DFT results

In3Sc4N7 (Immm) was studied in hybrid DFT (HSE06), where its computed largest Eg near the Fermi energy equals 2.589 eV and its computed E_gap (HOMO-LUMO) equals 2.589 eV. Ga3In3AsP5 (Pm) was studied in GFN1-xTB (tight binding), where its highest Γ-point phonon frequency of the simulation cell equals 370.8 cm⁻¹ and its energy of mixing ΔE_mix (reference states: InGaP2 and InGaAs2, both in space group Cmmm) equals -11.31 meV atom⁻¹. Within r2SCAN+SOC, Al7Ag5Sr (Imm2) is found to have a D(E) averaged from about 0.4 eV below to about 0.4 eV above EF of 0.234 states/eV per atom. The neutral U vacancy (VU) in Ga3U (Pm-3m) (32-atom host supercell) was studied in hybrid DFT (HSE06), where its D(E) averaged from about 0.4 eV below to about 0.4 eV above EF equals 0.324 states/eV per atom, its spin polarization ratio near the Fermi energy equals -1.23 %, its total magnetic moment per cell equals 2.262 Bohr magnetons and its highest spin moment of any atom equals 2.321 Bohr magnetons. Within DFT (r2SCAN), a P atom occupying an As lattice site (PAs) in Ni2CaSiAs (I4mm) (on 1 of 5 sublattice sites) is found to have a substitution energy E_sub of -0.49 eV. Co4Mn2SiGe (P4/mmm) was studied in BEEF-vdW, where its net magnetization equals 1.25 μB/atom. Al5CuPtSr (Imm2) was studied in BEEF-vdW (remark: doubtful: it includes the strain energy of another functional's geometry), where its heat of formation equals -0.51 eV per atom. Within hybrid DFT (HSE06), a B atom occupying a C lattice site (BC) (site 6 of 7) in Ta4Hf3C7 (Cm) (on 1 of 21 sublattice sites) (remark: doubtful: it includes the strain energy of another functional's geometry) is found to have a substitution energy E_sub of 0.53 eV. Within DFT (r2SCAN), Cd3ZnMg4Te8 (C2) is found to have a heat of formation of -0.80 eV per atom. Within DFT (PBEsol), a Tl atom occupying an In lattice site (TlIn) in Ga2In2Mg7 (C2/m) (on 1 of 6 sublattice sites) is found to have a D(E) averaged from about 0.4 eV below to about 0.4 eV above EF of 0.364 states/eV per atom. IrSc2Mg (P4/mmm) was studied in DFT (PBEsol), where its bulk modulus B equals 71 GPa. Within HISS, the (100) surface of Ti6RhCu (I4/mmm) (10.6 Å film) is found to have a D(E) averaged from about 0.2 eV below to about 0.2 eV above EF of 0.644 states/eV per atom. Within SevenNet-l3i5 (machine-learned potential), CuIr2O6 (P4_2/mnm) is found to have a heat of formation of -0.68 eV per atom. Within PBEsol+DMFT, a (001) slab of wolframite-type iron vanadate (P2/c) (4.8 Å thin film) (remark: not the ground state) is found to have a largest screened d-shell local moment in the paramagnetic phase of 4.563 Bohr magnetons and a largest instantaneous d-shell moment m_inst of 4.606 Bohr magnetons. Within TASK, a sheet of GaRhSe3 is found to have an E_vac − E_VBM of 5.71 eV. A sheet of BiSbS3 (C2/m) (2 monolayers) was studied in N12-SX, where its E_vac − E_VBM equals 6.30 eV.